DFT results

Q: What does HSE06 with spin–orbit coupling give for the junction between In₀.₆₂₅Al₀.₂₅Ga₀.₁₂₅As and GaAs₀.₀₆₂₅Sb₀.₉₃₇₅, pseudomorphic on InP(001)?
A: The electron barrier from the first layer into the second is 0.676 eV, the hole barrier from the first layer into the second is -0.912 eV, the calculated first layer's gap is 0.924 eV and the calculated second layer's gap is 0.688 eV.

Q: What does HSE06 with spin–orbit coupling give for In0.1875Ga0.8125As0.6875Sb0.3125/In0.0625Al0.5625Ga0.375As0.4375Sb0.5625 on InP(001)?
A: The electron barrier from the first layer into the second is 0.766 eV, the hole barrier from the first layer into the second is 0.0597 eV, the calculated first layer's gap is 0.569 eV and the calculated second layer's gap is 1.40 eV.

Q: What does a dielectric-dependent hybrid with spin–orbit coupling give for the junction between Ca₀.₅Pb₀.₅TiO₃ and NaTa₀.₂₅Sb₀.₇₅O₃, pseudomorphic on CaTiO₃(001) (remark: this method failed a lab check: barrier for electrons)?
A: The electron barrier from the first layer into the second is 0.291 eV.

Q: What does HSE06 with spin–orbit coupling give for In0.5625Ga0.4375As/In0.125Al0.8125Ga0.0625As0.5Sb0.5 on In0.625Al0.375As(001)?
A: The electron barrier from the first layer into the second is 1.00 eV, the hole barrier from the first layer into the second is -0.0191 eV, the calculated first layer's gap is 0.540 eV and the calculated second layer's gap is 1.52 eV.

Task: estimate the HSE06 with spin–orbit coupling result for the junction between In₀.₁₈₇₅Ga₀.₈₁₂₅As and In₀.₄₃₇₅Al₀.₅₆₂₅P, pseudomorphic on GaAs(001).
Answer: electron barrier from the first layer into the second 0.259 eV, hole barrier from the first layer into the second 0.883 eV, calculated first layer's gap 1.03 eV and calculated second layer's gap 2.18 eV

Task: estimate the HSE06 with spin–orbit coupling result for the junction between In₀.₅₆₂₅Ga₀.₄₃₇₅As and In₀.₅₆₂₅Ga₀.₄₃₇₅P, pseudomorphic on InP(001).
Answer: electron barrier from the first layer into the second 0.489 eV, hole barrier from the first layer into the second 0.269 eV, calculated first layer's gap 0.601 eV and calculated second layer's gap 1.36 eV

Task: estimate the HSE06 with spin–orbit coupling result for Al0.0625Ga0.9375As0.5Sb0.5/In0.4375Al0.1875Ga0.375As0.75Sb0.25 on InP(001).
Answer: electron barrier from the first layer into the second -0.296 eV, hole barrier from the first layer into the second 0.135 eV, calculated first layer's gap 0.824 eV and calculated second layer's gap 0.663 eV

Task: estimate the a dielectric-dependent hybrid with spin–orbit coupling result for the junction between PbZr₀.₂₅Ti₀.₇₅O₃ and NaTa₀.₅Sb₀.₅O₃, pseudomorphic on Ba₀.₅Pb₀.₅TiO₃(001) (remark: this method failed a lab check: barrier for electrons).
Answer: electron barrier from the first layer into the second 0.852 eV